Simulation summary

crystal & space group & system & method & remark & surface energy per unit area [J/m^2] \\
\hline
LiBaSb & P63/mmc & (10-13)-oriented surface & r2SCAN & perhaps lowered by a distortion & 0.6 \\